DFT results

- subsurface interstitial O under the stepped Ir(211) surface, the most weakly bound atom of an adsorbed layer of 9.6 O atoms/nm² (7 per cell), with the others left on the surface, most stable site up to 2.15 Å deep: BEEF-vdW on rescaled rev-vdW-DF2 geometries (remark: the same calculation in rev-vdW-DF2 missed its lab check on pure metals; metastable, as a structure with another adatom moved lies lower) energy relative to O on the surface 1.71 eV
- loss of OH from gas-phase SnH$_2$(OH)$_2$⁺ to form SnH$_2$(OH)⁺: ωB97M-V//ωB97X-D3(BJ) (remark: not checked against measurements) dissociation energy at 0 K 1.24 eV